Calculated properties

| Crystal | Symmetry | Case | Method | Remark | Result |
|---|---|---|---|---|---|
| TiSi4TaC6 | P3m1, #156 | neutral vacancy on the Ti sublattice, calculated in a cell of 48 atoms | r²SCAN | - | density of states within about 0.4 eV of the Fermi level 0.216 states/eV per atom |
| Co2N | Pnnm, #58 | - | LAK | - | density of states within about 0.4 eV of the Fermi level 0.848 states/eV per atom |
| CuNiSr2As2 | P-6m2, #187 | - | rVV10 | doubtful | density of states within about 0.4 eV of the Fermi level 0.398 states/eV per atom |
| BiSc2Ba3O9 | P-3m1, #164 | - | vdW-DF3-opt1 | - | density of states within about 0.4 eV of the Fermi level 0.600 states/eV per atom |
| Ca3LaY3Te8 | R-3m | Sc substituting for Y, 1 in 6 | r²SCAN+SOC | - | density of states within about 0.4 eV of the Fermi level 0.354 states/eV per atom |
| MnB2 | P6/mmm, #191 | substitutional Al impurity at the B site, 1-in-16 replacement | GGA-PBEsol | - | density of states within about 0.4 eV of the Fermi level 0.303 states/eV per atom; spin polarisation near the Fermi level 6.03 %; net spin moment of the cell 0.371 μB; largest spin moment on one atom 2.123 μB |
| Ru6ZrHf5 | Cmmm, #65 | neutral vacancy on the Hf sublattice (site 1 of 3), calculated in a cell of 36 atoms | HISS | - | density of states within about 0.4 eV of the Fermi level 0.198 states/eV per atom |
| Al4Ga3Ba | P4/mmm, #123 | neutral vacancy on the Ga sublattice (5-fold site), calculated in a cell of 32 atoms | r²SCAN+SOC | - | density of states within about 0.4 eV of the Fermi level 0.263 states/eV per atom |
| Mg2VO4 | Fd-3m | Au substituting for V, 1 in 4 | vdW-DF-C09 | - | density of states within about 0.4 eV of the Fermi level 0.357 states/eV per atom; largest spin moment on one atom 0.398 μB |
| IrPtTe6 | R-3 | Fe substituting for Ir, 1 in 4 | optB88-vdW | - | density of states within about 0.4 eV of the Fermi level 0.452 states/eV per atom |
| Y8Si5As | I-4, #82 | - | OFR2 | - | density of states within about 0.4 eV of the Fermi level 0.607 states/eV per atom |
| Cr5Nb3N4 | P4mm, #99 | substitutional Ti impurity at the Cr site (site 2 of 5), 1-in-20 replacement | GGA-PBEsol | doubtful | density of states within about 0.4 eV of the Fermi level 0.446 states/eV per atom; spin polarisation near the Fermi level 4.32 %; net spin moment of the cell 6.847 μB; largest spin moment on one atom 1.976 μB |
| CrFe2Ni9 | P4/mmm | - | TM | - | density of states within about 0.4 eV of the Fermi level 0.888 states/eV per atom; spin polarisation near the Fermi level -17.60 %; largest spin moment on one atom 2.977 μB |
| Bi5PbSnBa4 | Pm, #6 | - | LDA | - | density of states within about 0.4 eV of the Fermi level 0.469 states/eV per atom; energy of mixing from Ba4Sn2Bi5 and Ba4Pb2Bi5 in the P2/m structure 0.753 meV/atom |
| AuPtTi | I4mm, #107 | - | LAK | - | density of states within about 0.4 eV of the Fermi level 0.404 states/eV per atom |
| In3NiPt2La3 | P31m, #157 | neutral Ni interstitial, calculated in a cell of 27 atoms | GGA-PBEsol | doubtful: the average over energy may be far from the value at the Fermi level itself, and can even change the other way | density of states within about 0.4 eV of the Fermi level 0.637 states/eV per atom |
| VNbSb4 | Cm, #8 | substitutional Ta impurity at the Nb site, 1-in-6 replacement | r²SCAN | - | density of states within about 0.4 eV of the Fermi level 0.302 states/eV per atom |
| PdPtFe6 | P4/mmm, #123 | - | GGA-PBEsol | - | density of states within about 0.4 eV of the Fermi level 1.219 states/eV per atom; spin polarisation near the Fermi level -34.35 %; largest spin moment on one atom 2.695 μB |
| SnLaMg | P6_3/mmc, #194 | - | r²SCAN | - | density of states within about 0.4 eV of the Fermi level 0.310 states/eV per atom |
| RhZrMg2 | F-43m, #216 | neutral vacancy on the Rh sublattice, calculated in a cell of 32 atoms | LDA | - | density of states within about 0.4 eV of the Fermi level 0.772 states/eV per atom |
| ZnIr4Ca2Ge3 | C222, #21 | substitutional Si impurity at the Ge site (5-fold site), 1-in-9 replacement | r²SCAN+D3(BJ)-ATM | - | density of states within about 0.4 eV of the Fermi level 0.349 states/eV per atom |
| Zr3Y5N8 | R-3m, #166 | neutral vacancy on the Y sublattice (site 2 of 3), calculated in a cell of 32 atoms | HISS | - | density of states within about 0.4 eV of the Fermi level 0.116 states/eV per atom |
| Zr3Ta2Ti3Si8 | Pm | neutral Ti vacancy (site 3 of 3), 32-atom cell | r²SCAN | - | density of states within about 0.4 eV of the Fermi level 0.410 states/eV per atom |
| SnGa3Au4Ca2 | P-4m2, #115 | neutral Sn antisite on the Ga site (4-fold site), calculated in a cell of 30 atoms | r²SCAN | - | density of states within about 0.4 eV of the Fermi level 0.376 states/eV per atom |